{"compound": "InPS₄", "space_group": "I-4, tetragonal", "method": "r2SCAN", "directionally averaged hole effective mass (harmonic mean) [m0]": 0.874}
{"compound": "In₃GaSe₃S", "space_group": "P3m1, trigonal", "method": "PBE+D3", "directionally averaged hole effective mass (harmonic mean) [m0]": 0.148}
{"compound": "Na6AsPO8", "space_group": "P23", "system": "at 7.5 GPa", "method": "RPBE", "remark": "doubtful", "directionally averaged hole effective mass (harmonic mean) [m0]": 4.133}
{"compound": "ScCu₂InO₄", "space_group": "C2/m, monoclinic", "system": "(010) in-plane biaxial strain of +2%", "method": "r2SCAN", "remark": "doubtful", "directionally averaged hole effective mass (harmonic mean) [m0]": 3.880}
{"compound": "Mg₃PCl₃", "space_group": "Pm-3m, cubic", "method": "r2SCAN", "remark": "doubtful", "directionally averaged hole effective mass (harmonic mean) [m0]": 0.713}
{"compound": "cubic perovskite RbPbI₃", "method": "AM05", "directionally averaged hole effective mass (harmonic mean) [m0]": 0.133}
{"compound": "KAuS₅", "space_group": "Ibam, orthorhombic", "method": "PBE", "remark": "doubtful: the differences between the cells may be largely numerical noise or rounding", "directionally averaged hole effective mass (harmonic mean) [m0]": 1.779}
{"compound": "MgSn₂GeO₄", "space_group": "Cm, monoclinic", "system": "pressurized to 0.5 GPa", "method": "rev-vdW-DF2", "remark": "doubtful", "directionally averaged hole effective mass (harmonic mean) [m0]": 2.473}
{"compound": "GeSc₂Te₄", "system": "nanosheet, uniaxial Δa/a_0 = +2.4% at fixed transverse dimensions, with a the shortest lattice vector", "method": "PBEsol", "directionally averaged hole effective mass (harmonic mean) [m0]": 0.231, "ΔE vs. the undeformed cell [meV per atom]": 2.899, "uniaxial membrane stress (negative in compression) [N/m]": 2.110}
{"compound": "WMoS₃Se", "space_group": "Cm, monoclinic", "system": "(100) in-plane biaxial strain of -2%", "method": "PBE+D3(BJ)", "directionally averaged hole effective mass (harmonic mean) [m0]": 0.873, "ΔE vs. the undeformed cell [meV per atom]": 13.18, "mean in-plane stress (negative in compression) [GPa]": -5.933}
{"compound": "bulk Janus 3R-MoSSe", "method": "r2SCAN", "directionally averaged hole effective mass (harmonic mean) [m0]": 0.728}
{"compound": "Pb8SSe7", "space_group": "Amm2", "method": "RPBE", "remark": "doubtful: the gap is so narrow that the bands may be inverted", "directionally averaged hole effective mass (harmonic mean) [m0]": 0.095}